Calculated properties

the bond-breaking step that turns adsorbed AlHI into adsorbed AlI plus hydrogen adatom on Al/Co-terminated CoAl(110) was studied in rev-vdW-DF2, where its Al-H distance in the transition state (breaking bond) equals 2.24 Å, its magnitude of the transition state's imaginary frequency (rigid slab) equals 335 cm-1 and its net Bader charge on the adsorbate in the transition state equals 0.55 e.

the bond-breaking step that turns adsorbed AlH3Br into adsorbed AlH2Br plus hydrogen adatom on Al/Sc-terminated Al3Sc(111) was studied in rev-vdW-DF2 (remark: the saddle has no imaginary mode on a rigid slab; the saddle is mainly another motion than the bond's breaking), where its Al-H distance in the transition state (breaking bond) equals 1.80 Å, its net Bader charge on the adsorbate in the transition state equals -1.13 e and its zero-point correction to the forward barrier equals -0.01 eV.

Within rev-vdW-DF2, the reaction AlH2Br* → AlHBr* + H* on Al-terminated γ-TiAl(110) is found to have a Al-H distance in the transition state (breaking bond) of 2.24 Å, a magnitude of the transition state's imaginary frequency (rigid slab) of 46 cm-1, a net Bader charge on the adsorbate in the transition state of -1.53 e and a zero-point correction to the forward barrier of -0.05 eV.

the reaction AlH3* → AlH2* + H* on Al-terminated Al3Ti(110) was studied in rev-vdW-DF2, where its Al-H distance in the transition state (breaking bond) equals 1.85 Å, its magnitude of the transition state's imaginary frequency (rigid slab) equals 119 cm-1, its net Bader charge on the adsorbate in the transition state equals -0.94 e and its zero-point correction to the forward barrier equals -0.06 eV.

Within rev-vdW-DF2, the bond-breaking step that turns adsorbed AlH(CH3)2Cl into adsorbed Al(CH3)2Cl plus hydrogen adatom on Al/Rh-terminated RhAl(110) is found to have a Al-H distance in the transition state (breaking bond) of 2.42 Å, a magnitude of the transition state's imaginary frequency (rigid slab) of 143 cm-1, a net Bader charge on the adsorbate in the transition state of -0.06 e and a zero-point correction to the forward barrier of -0.03 eV.

H atom transfer from adsorbed AlH(CH3)2Cl to the Al-terminated Al3Ta(110) surface, leaving Al(CH3)2Cl* was studied in rev-vdW-DF2, where its Al-H distance in the transition state (breaking bond) equals 2.83 Å, its magnitude of the transition state's imaginary frequency (rigid slab) equals 388 cm-1 and its zero-point correction to the forward barrier equals -0.02 eV.

Within rev-vdW-DF2, AlH3F* + RuF4* → RuHF4* + AlH2F* on RuAl(100) (Al termination) (remark: the barrier may be too low, as DFT didn't follow the whole path) is found to have a Al-H distance in the transition state (breaking bond) of 1.68 Å, a H-Ru distance in the transition state (forming bond) of 2.13 Å, a magnitude of the transition state's imaginary frequency (rigid slab) of 97 cm-1, a net Bader charge on the adsorbate in the transition state of -3.68 e and a zero-point correction to the forward barrier of -0.05 eV.

AlH3* → AlH2* + H* on Mo(110) was studied in rev-vdW-DF2, where its Al-H distance in the transition state (breaking bond) equals 1.82 Å, its magnitude of the transition state's imaginary frequency (rigid slab) equals 363 cm-1, its net Bader charge on the adsorbate in the transition state equals -0.21 e and its zero-point correction to the forward barrier equals -0.06 eV.